Calculated properties

With rev-vdW-DF2, we obtain for alpha-selenium(I) bromide (under 4 GPa) a m_e* of 0.29 m_e.
Calculations on PbGeSiN₄ [Pm, #6] (constrained to the SnGeSiN₄ lattice) with GGA-PBE yield a m_e* of 0.24 m_e.
Calculations on a 2D slab of Ga₄TeSe₂S with GGA-PBEsol yield a m_e* of 0.20 m_e.
Calculations on scandium orthoniobate [Cmmm, #65] (+6.75% [001]/[100] shear strain) with r²SCAN yield a m_e* of 0.87 m_e.
Calculations on AlBN₂ [R3m, #160] (ε_biax = +1% in the (0001) plane) with WC yield a m_e* of 0.41 m_e.
With non-SCC DFTB+LJ (tight binding), we obtain for hexagonal boron nitride (ε_biax = +1.2% in the (0001) plane) a m_e* of 0.60 m_e.
Calculations on a 2D slab of Zr₄S₅Se₃ (biaxial in-plane strain ε = +1.6%) with RPBE (remark: doubtful) yield a m_e* of 0.47 m_e.
Calculations on Hf₃Ge₂SiN₈ [Pm, #6] with mBJ yield a m_e* of 0.51 m_e.